When scandium oxyorthosilicate [Cmc2_1, #36] is calculated with HSE12, the calculated band gap is 6.53 eV.

We ran HSE06 on GaGeSb [P-3m1, #164] and found that its calculated band gap is 0.00 eV.

We ran r2SCAN+D3(BJ) on Bi2Te3-type indium(III) telluride (-1.2% uniaxial strain parallel to [0001]) and found that its calculated band gap is 0.00 eV. When unstrained In2Te3 (α, F-43m) is measured, the band gap is 1.1 eV (298 K).

We ran HSE06 on Ta4Sr2CaBa5O18 [P-6, #174] and found that its calculated band gap is 5.48 eV.

We ran HSE06 on Pt2PbSrBa2O6 [Cm, #8] and found that its calculated band gap is 1.85 eV.

When AgCaSeI [R-3m, #166] is calculated with HSE06+D3, the calculated band gap is 2.52 eV.

We ran N12-SX on La4N2Te3 [C2/c] and found that its calculated band gap is 1.78 eV.

When WAlO4 [C2/m] (+1.5% shear strain between [100] and [010]) is calculated with r2SCAN+SOC, the calculated band gap is 1.38 eV.